DFT results

native cobalt oxide, modelled as wurtzite CoO(0001) with 5.7 bridging OH/nm², reaction MoCl5 → MoCl4* + Cl* at a full inhibitor layer of aniline (bound by aniline + OH* → C6H6N* + H2O; 3.6 per nm²), 1.40 nm² cell by HSE06-D3(BJ)//r2SCAN+rVV10 (remark: not checked against measurements; other bonds change too) → reaction energy (from the separated reactants to the adsorbed products) -3.18 eV